DFT results

| Compound | Space group | Case | Method | Remark | Result |
|---|---|---|---|---|---|
| splitting of the silicon–bromine bond of Si(SiH3)3–Br (a cluster mimicking silicon etched with a halogen) by OH⁻ in water | - | direct mechanism with no adduct intermediate, 6 additional explicit waters, etchant concentration 1 mol/L | PBE0-D3(BJ)/SMD//B3LYP-D4 | this method missed its lab check | Gibbs energy change ΔG for forming the prereaction complex from the separated reactants at 25 °C 32.5 kJ/mol; ΔGPC relative to isolated reactants (T = 25 °C) -80.6 kJ/mol |
| gaseous Rh(SiH3)2(hfac)(CO)2 | - | hfac: hexafluoroacetylacetonate | ωB97X-D3(BJ) | - | electric dipole moment 2.00 D |
| Ag | Fm-3m | one nitrogen atom captured by a single vacancy, N at a site neighboring 5 Ag | r²SCAN | rough, from a coarse k-mesh | defect relaxation volume 0.1 Å³ |
| TaC/o-ZrO2/TaC stack in short circuit ((001)-oriented Pca2_1 film, Ta-terminated (111) electrodes) | - | 8 cation layers, rock-salt TaC strained to match the film, abrupt interfaces, single domain, polarization referenced to cubic fluorite | PBEsol with a finer k-mesh on r2SCAN+rVV10 geometries | the same calculation in HSE06 missed its lab check | electron Schottky barrier height with polarization pointing away from the interface 0.70 eV; Φn (P pointing toward the interface) 1.42 eV |
| SiH2Cl2(a) → SiH2Cl(a) + Cl(a) on Si-terminated Mo3Si(110) predosed to a coverage of 14.8 F atoms/nm² | - | 1.35 nm² surface supercell | rev-vdW-DF2 | this method missed its lab check on clean surfaces' barriers; the layer has a lower arrangement that the search missed; the surface itself rearranges; counts from the reactant's rearranged layer; the top may be too high, as its layer is in a higher form than the reactant's; may include a further rebuilding of the surface | TS energy vs. gas-phase reactant 2.02 eV |
| clean h-La2O3(0001) surface | - | surface O atom (bonded to 2 La, and to C of the adsorbate; 0.9 Å above the adsorbate-free surface's top heavy atom) beside intact adsorbed HCOOH, adsorption density 0.83 nm⁻² | r2SCAN ΔSCF on r2SCAN+rVV10 geometries | its lab check passed, but had no case like this; the substrate's O line converged slowly; at best metastable, as a reacted form is lower; a bond of the surface opens; a little less sure, as it converged slowly | O 1s binding energy shift relative to the substrate peak 2.03 eV; final-state (screening) contribution to the O 1s binding energy shift from the substrate line 1.23 eV |
| anatase TiO2 | I41/amd | interstitial Ni, in the growth that favours it most, with chemical potentials relative to the elements of 0 eV for Ni | r2SCAN with HSE06 band edges | a lower state may be missing; not checked against measurements | ΔEf(q = +4) with the Fermi energy at the VBM -7.47 eV |
| amorphous oxide with a metal composition of In:Ga:Zn = 3:2:1 | - | 102 O atoms, defect-free, melt-quenched sample 3 | HSE06 on r2SCAN geometries | such values missed their lab check; a learned potential made the glass | average magnitude of the ¹⁷O quadrupole coupling constant C_Q over all O atoms 3.79 MHz; average absolute nuclear quadrupole coupling constant (C_Q) of ¹⁷O for the 49 sites with 3-fold metal coordination 4.88 MHz; average absolute nuclear quadrupole coupling constant (C_Q) of ¹⁷O for the 52 sites with 4-fold metal coordination 2.80 MHz |
| a-InGaZnO4 with 6.9 surface OH sites per nm² | - | band of the bend of OH bonded to Al and Zn (the lower in wavenumber of 2 such; one mode per cell) at the reacting site after the step O-AlCl2* + H2O → O-AlCl(OH)* + HCl (earlier: AlCl3 monomer binds at O-H and loses Cl as HCl), 1.2 nm² supercell | r2SCAN+rVV10 | such values missed their lab check in r2SCAN+rVV10; one small patch, and a learned potential made the glass; noisy force constants; the product may have lower forms | harmonic frequency 488 cm^-1 |
| As-substituted ZnTe (F-43m, Te-site dopant fraction 6.25%, dopant concentration 1.1×10²¹ cm⁻³) | - | regular array of uncharged dopant atoms, r2SCAN+rVV10-optimized cell of the undoped host, spin-orbit effects omitted | r²SCAN | the same calculation in HSE06 missed its lab check | calculated dopant-induced band-gap change ΔEg between host-derived band edges -0.095 eV |
| monoclinic ZrO2 | P21/c | vanadium on the Zr site, charge -1, spin 1, about C1 symmetry, nucleus: Zr with 7 O at 2.08 to 2.27 Å, 3.42 Å from the atom with the most spin | PBEsol on HSE06 geometries | hardly checked against measurements for such a metal; the isotropic part is numerically unsure by about 3 MHz; the isotropic part lacks core polarization | isotropic component of the ⁹¹Zr hyperfine tensor -3.39 MHz |
| reaction of H3PO4 with AlCl2(H2O)–AsH2 (model compound for AlAs) that cleaves the Al–As linkage in aqueous solution | - | microsolvated by 3 extra waters, 1 mol/L etchant, metal binds the entering ligand first | ωB97M-V/SMD//B3LYP-D4 | this method missed its lab check; the metal has fewer neighbors than in many solids, so may react far more easily than its film; the metal may hold too few waters; ωB97M-V's barriers on metals are below measured ones | gas-phase electronic contribution to the activation free energy at 25 °C 52.3 kJ/mol; contribution of implicit solvation to the free energy of activation at 25 °C -11.8 kJ/mol; zero-point energy contribution to the Gibbs free energy of activation at 25 °C 5.4 kJ/mol; thermal enthalpy part of the Gibbs energy barrier at 25 °C -3.7 kJ/mol; entropic component of the activation free energy (−TΔS, 25 °C) 9.0 kJ/mol |